Computed values

CrCo2 (Cmcm), +2% biaxial strain in the (001) plane, other dimensions held
functional: DFT-HSE06
theoretical band gap: 0.00 eV

C5H6N2O5 (No. 2), +1.2% biaxial strain parallel to (001)
functional: HSE06+D3(BJ)
theoretical band gap: 3.61 eV

La4Cu4O4SSe3 (No. 99), ε_[110] = +1.6%, uniaxial
functional: DFT-HSE06
theoretical band gap: 2.70 eV

molybdenum fluoride MoF6 (No. 229), at 6 GPa
functional: evGW0@r²SCAN
theoretical band gap: 8.75 eV

hafnium zirconium palladium antimonide Hf3Zr3PdSb2 (No. 189), under biaxial strain of +4.5% in the (0001) plane, other dimensions fixed
functional: DFT-HSE06
theoretical band gap: 0.00 eV

InSb3S3Te3 (No. 6), with the lattice vectors of BiSb3S3Te3
functional: r²SCAN0
theoretical band gap: 1.19 eV

titanium selenide TiSe2, ultrathin sheet
functional: r²SCAN+SOC
theoretical band gap: 0.00 eV

intermetallic YGa (No. 63)
functional: HSE12s
theoretical band gap: 0.00 eV

C6H4FNO (No. 4)
functional: DD-PBE0
theoretical band gap: 3.02 eV

Li3AsO4 (No. 218), +1.5% biaxial strain parallel to (001)
functional: PBE0-1/3
theoretical band gap: 7.55 eV

hafnium nickel aluminum arsenide Hf2Ni2AlAs (No. 122), ε_[001] = -1%, uniaxial
functional: DD-r²SCANH
theoretical band gap: 0.82 eV

ordered Cd0.8Hg0.2Se (No. 82)
functional: DFT (LDA)
theoretical band gap: 0.00 eV